## a-SiO₂ (4.1 OH/nm²), dicarbonyl(cyclopentadienyl)(ethyl)ruthenium adsorbed, lateral cell area: 1.45 nm²
r2SCAN+rVV10 results
remark: one patch of a glass that a learned potential made; the slab has a lower form
change in surface dipole moment per simulation cell upon adsorption (positive when its positive end faces outward): 0.24 e Å
ZPVE contribution to the adsorption energy: 0.07 eV
harmonic adsorption entropy at 250 °C and 1 bar: -216 J/(mol K)